Calculated properties

DFT (r2SCAN) gives Co₂Ni₃Cu₂ (100) [I4mm, No. 107] (film thickness 3.7 Å) a net magnetization of 0.92 Bohr magnetons per atom.

DFT (r2SCAN) predicts that GdZnPO (112̄0) [R3̄m, No. 166] (film thickness 5.8 Å) has a net magnetization of 1.75 Bohr magnetons per atom.

DFT (PBEsol) gives IrCoGe₂ [Fm3̄m, No. 225] a net magnetization of 0.37 Bohr magnetons per atom.

DFT (r2SCAN) gives UMn₄P₂ (001) [P4₂/mnm, No. 136] (film thickness 7.1 Å) (remark: doubtful) a net magnetization of 1.56 Bohr magnetons per atom.